Q: What does r2SCAN meta-GGA give for AlHO₅S (C2/c, #15)?
A: The hole mass (harmonic mean over directions) is 2.444 m_e.

Task: estimate the r2SCAN+D3(BJ) result for Sb₂Se₅ (C2/m, #12).
Answer: density of states within about 0.2 eV of the Fermi level 0.043 states/eV per atom

Task: estimate the N12 result for HfZr4C4O (I4/mmm).
Answer: formation energy -1.2 eV/atom

Task: estimate the DFT (PBEsol) result for Ca₃PdPt₂Sr (R3m, #160) (R3m ordered phase, 50% dissimilar pairs).
Answer: volume 24 Å³/atom

Task: estimate the DFT (PBEsol) result for Br₂Mn (P4/nbm, #125).
Answer: electron effective mass 1.00 m_e

Task: estimate the r2SCAN meta-GGA result for Co₃V (Pm-3m, #221) (biaxially strained by +2.4% in the (001) plane, cell otherwise fixed).
Answer: density of states within about 0.2 eV of the Fermi level 0.722 states/eV per atom, mean Fermi velocity 2.872 10⁵ m/s, energy relative to the unstrained cell 22.07 meV/atom and mean in-plane stress, positive in tension 13.27 GPa

Task: estimate the HSE06 hybrid DFT result for AlCoGaLa (Cmc2₁, #36) (at the lattice parameters of YCoAlGa).
Answer: density of states within about 0.2 eV of the Fermi level 0.398 states/eV per atom

Q: What does HSE12 give for CCl₃F₃Si (C2/m, #12) (P = 6 GPa)?
A: The calculated band gap is 8.1 eV.

Q: What does SG4 give for Cd₂MgO₅Zn₂ (F222, #22)?
A: The volume is 14 Å³/atom.

Task: estimate the HISS result for TiNb11 (Cmmm) (-3% uniaxial strain along [100]) (remark: doubtful: the k-mesh, or the interpolation on it, may be too coarse).
Answer: energy relative to the unstrained cell 4.215 meV/atom and uniaxial stress, positive in tension -0.111 GPa

Q: What does DFT-LDA give for Al₃Cr (I4/mmm, #139) (+2% [001] uniaxial strain, lateral dimensions fixed) (remark: not the ground state)?
A: The calculated band gap is 0.0 eV.

Q: What does vdW-DF-C09 give for Se₃V₂ (C2/m, #12) (remark: doubtful: the average over energy may be far from the value at the Fermi level itself, and can even change the other way)?
A: The density of states within about 0.2 eV of the Fermi level is 0.419 states/eV per atom.

Task: estimate the SCAN0 result for GeS₄Sc₂ (C2/m, #12).
Answer: calculated smallest direct gap 2.620 eV

Task: estimate the PET-OMAD-S (machine-learned potential) result for AlB₂N₂P (P3m1, #156) (remark: without LO-TO splitting).
Answer: highest zone-center phonon 1092 cm-1

Q: What does PBEsol+D3(BJ) give for AgI₄Li₃ (Pc, #7) (remark: doubtful: it includes the strain energy of another functional's geometry)?
A: The energy relative to the I-42m order is -0.043 meV/atom.

Q: What does r2SCAN meta-GGA give for MgPb₄S₂Se₃ (R-3m, #166)?
A: The volume is 27 Å³/atom.